Computed values

When ordered Mg0.25Zn0.75Te (space group I-42m) is calculated with r²SCAN+rVV10, the density ρ is 5.15 g/cm3, the energy relative to competing phases is 13 meV per atom and the cohesive energy per atom is 2.74 eV per atom. When AgMg15O48Si16 (space group Cmm2) is calculated with HSE06, the calculated energy band gap is 1.9 eV. When a neutral Ti vacancy in Ti6Ni7Al16 (space group Fm-3m) is calculated with r2SCAN, the change in total cell magnetization due to one vacancy is 0.00 Bohr magnetons. We ran r2SCAN on CoNi2AlSi5 (space group C2/c) and found that its shear modulus is 80 GPa and its E-modulus is 208 GPa. We ran r²SCAN+rVV10 on tellurium tetrafluoride (TeF4) (space group P212121) and found that its density ρ is 4.78 g/cm3, its energy relative to competing phases is -196 meV per atom and its cohesive energy per atom is 3.48 eV per atom. Experimentally, it has a density of 4.22 g/cm³ (orthorhombic, single crystal, pycnometry). We ran r2SCAN on lithium hexaboride (LiB6) (space group Pm-3m) and found that its density ρ is 1.70 g/cm3, its cohesive energy per atom is 5.54 eV per atom and its DOS(E_F) is 0.144 per eV per atom. When BaCaSi (space group Pnma) is calculated with the study of doping limits (r²SCAN, against HSE06's band edges), the n-type doping limit below the conduction band minimum is -0.81 eV. When Tl24Hg7BeBr40 (space group I-4m2) is calculated with HSEsol, the calculated energy band gap is 2.8 eV. When BeMgP4Si2 (space group I-42m) is calculated with r²SCAN+rVV10, the net magnetization is 0.0 μB/atom. We ran r²SCAN+rVV10 on La2InBi4 (space group P-4m2) and found that its shear modulus is 26 GPa and its E-modulus is 66 GPa. When a (101) slab of La2SnTe (space group I41/amd) is calculated with r²SCAN+rVV10, the WF is 3.4 eV. We ran learned potential, on a structure that it relaxed and DFT didn't on the (114) surface of MnPd3Ge2 (space group Pnma) and found that its hydrogen adsorption energy predicted by a machine-learning interatomic potential on a structure optimised by the potential rather than by DFT is -0.36 eV. We ran G₀W₀@r²SCAN on barium manganate(V) (Ba3Mn2O8) (space group R-3m) (start: r²SCAN) and found that its G0W0 quasiparticle band gap (r2SCAN starting point) is 3.53 eV, its G0W0/r2SCAN lowest spin-allowed direct bandgap is 3.57 eV, its energy separation between spin-up and spin-down conduction band edges from one-shot GW on r2SCAN is 0.00 eV and its exchange splitting of the valence band maximum from G₀W₀ on top of r²SCAN is 0.00 eV. When CuGaHg2S4 (space group I-4) is calculated with r2SCAN, the formation energy is -0.5 eV per atom. We ran r2SCAN on Al3TiZr2 (space group P4/mmm) and found that its shear modulus is 63 GPa and its E-modulus is 159 GPa. We ran r2SCAN on a (102) slab of CuErSb2 (space group P4/nmm) (remark: on (102), nearest to Er and Sb) and found that its dissociative adsorption barrier of gas-phase H2 (r2SCAN) is 0.47 eV, its r²SCAN barrier height ΔE‡ for dissociating adsorbed H2 is 0.66 eV, its r2SCAN TS energy for H2 dissociation relative to the gas-phase molecule and clean surface is 0.47 eV and its adsorption energy ΔE_ads of H2 dissociated into neighboring fragments, calculated with r2SCAN is 0.17 eV. We ran r2SCAN on YAl2N3 (space group Cmc21) and found that its formation energy is -1.6 eV per atom. We ran RPBE on a (110) slab of sigma-phase AlNb2 and found that its E_ad of H using RPBE is -0.937 eV. When CrHg11Mg4S16 (space group I-42m) is calculated with r²SCAN+rVV10, the shear modulus is 14 GPa and the E-modulus is 40 GPa. When a (001) slab of ordered LiAlSe1.5S0.5 (space group C2) is calculated with r2SCAN, the surface energy per unit area is 0.6 J/m2. We ran a learned potential, on slabs that it relaxed and DFT didn't on RbC4O3N2H4Cl (space group P21/c) and found that its Wulff-averaged surface energy from slabs optimized by a machine learning interatomic potential without DFT relaxation is 0.22 J/m2, its relative area of the predominant {hkl} family on the equilibrium crystal shape (ECS), from MLIP-optimized slabs without DFT reoptimization is 25 %, its Wulff shape flatness (MLIP-relaxed slabs, no DFT relaxation) is 1.62, its Wulff shape elongation (MLIP-relaxed slabs, no DFT relaxation) is 1.14 and its Wulff shape sphericity (MLIP-relaxed slabs, no DFT relaxation) is 0.88. When a (001) slab of Ga5Zr3 (space group Cmcm) is calculated with RPA, on RPBE's structures, the RPA adsorption energy of CO is -1.40 eV. We ran r2SCAN on a (11-26) slab of CaOY2 (space group R-3m) and found that its surface energy per unit area is 0.7 J/m2. When O5SrV2 (space group Pmmn) is calculated with r²SCAN+U, the ΔG(*OH) is -0.62 eV, the oxygen evolution overpotential η is 1.73 V and the free energy change from *OH to *O is 0.16 eV.